Computed values

Compound  Case  experimental value  Theory  Electron affinity [eV]
AlN (aluminum nitride)  (101̄0) slab, 13.5 Å slab  AlN (wurtzite, P63mc): electron affinity 1.9 eV (298 K)  PBEsol+D3(BJ)  2.91